LDA + Landauer transport gives Mn substituting for Ni at the (011) twin boundary in MnP-type NiSi (1.51 solute atoms per nm²) (remark: the same calculation in r2SCAN missed its lab check on pure metals' clean boundaries; what a magnetic solute adds depends strongly on the functional; the functionals differ on the solute's moment; may not be converged; its magnetic state is unsure) a specific resistance of one spin channel alone (spin up) of 3.82 fΩ m² and a specific resistance of one spin channel alone (spin down) of 3.82 fΩ m².
r²SCAN + Landauer transport gives Co at the Σ9 (221)[1-10] symmetric tilt grain boundary in fcc Ir (substituting for Ir, 1.13 solute atoms per nm²) (remark: this method missed its lab check on pure metals' clean boundaries; what a magnetic solute adds depends strongly on the functional; may not be converged) a specific resistance of one spin channel alone (spin up) of 1.43 fΩ m² and a specific resistance of one spin channel alone (spin down) of 1.34 fΩ m².
LDA + Landauer transport gives the Mn-decorated Σ7(321)/[-111] STGB in bcc-Mo (substituting for Mo, 5.38 solute atoms per nm²) (remark: the same calculation in r2SCAN missed its lab check on pure metals' clean boundaries; the solute changed the boundary's structure; the functionals differ widely on the added resistance; what a magnetic solute adds depends strongly on the functional; the functionals differ on the solute's moment; may not be converged) a specific resistance of one spin channel alone (spin up) of 1.72 fΩ m² and a specific resistance of one spin channel alone (spin down) of 1.47 fΩ m².